## AgIn12Bi6 (R-3), (10-11) surface, 16.2 Å film
BEEF-vdW results
electron work function: 4.1 eV

## Bi4 Ni1 (P4/nbm, No. 125), (100) slab, slab thickness = 13.0 Å
hybrid DFT (HSE06) results
electron work function: 3.9 eV

## Al5 Co2 Ni2 Pt1 (P4/mmm, No. 123), (110) slab, slab thickness = 8.0 Å
vdW-DF2 results
electron work function: 5.0 eV

## Al2 Mo1 Ti1 (Imm2, No. 44), (010) slab, slab thickness = 6.3 Å
r2SCAN+D3(BJ)-ATM results
electron work function: 4.4 eV